Calculated properties

γ-Si3N4 in Fd-3m by GGA-PBE => ρ 3.946 g/cm3, average nearest-neighbor distance ⟨d_NN⟩ 1.816 angstrom, cell length a 7.788 angstrom, average nearest-neighbor distance around Si (CN = 4) 1.856 angstrom; vs measured: density 4.012 g/cm³ (γ (cubic spinel), polycrystal), a = 7.738 Å (spinel-type high-pressure modification)
LaScTaNbO8 in I-4 by GGA-PBE (remark: doubtful) => directional harmonic mean hole mass ⟨1/m_h*⟩⁻¹ 1.803 m₀
α-ScHO2 in Pnma, (010) surface, 4.9 Å film by GGA-PBE => E_vac − E_CBM 1.96 eV
CdZnS2 in P3m1 by PBE0@PBE => calculated minimum direct band gap 3.201 eV